Calculated properties

With r2SCAN, we obtain for the 43° (-5 -3 4)/(0 -1 3) asymmetric grain boundary in θ-CuAl2 a V_exc per unit area of 0.04 Å.